DFT results

r²SCAN + spin-orbit coupling run on olivine LiMgAsO₄, p-type transport finished: thermopower at 600 K for a doping level of 1e+18 cm⁻³ = 750 μV K⁻¹, thermopower at 600 K for a doping level of 1e+19 cm⁻³ = 552 μV K⁻¹, thermopower at 600 K for a doping level of 1e+20 cm⁻³ = 355 μV K⁻¹, thermopower at 600 K for a doping level of 1e+21 cm⁻³ = 171 μV K⁻¹